Computed values

## (101)-oriented α-cristobalite SiO2 with a single-silanol surface concentration of 4.9 × 10¹⁴ cm⁻², C atom (in C6H17HfN2Se; bonded to 2 H, N and C; one of 2 alike) of the adsorbed product of the step O-Hf(NEtMe)3* + H2Se → O-Hf(NEtMe)2(SeH)* + HNEtMe (earlier: Hf(NEtMe)4 binds at O-H and loses NEtMe as HNEtMe), θ = 0.61 nm⁻²
PBEsol ΔSCF on r2SCAN+rVV10 geometries results
remark: not checked against measurements; the product may have lower forms
XPS chemical shift of C 1s vs. C bonded to 2 H, N and C in Hf(NEtMe)4(g): -0.29 eV